{"compound": "hcp Ru (11-23)[1-100] symmetrical tilt grain boundary containing Si", "system": "1.21 solute atoms per nm²", "method": "DFT (PBEsol)", "remark": "the same calculation in r2SCAN missed its lab check", "min. E_seg, E(most stable segregation site) − E(most stable site in bulk Ru) [eV]": -1.06}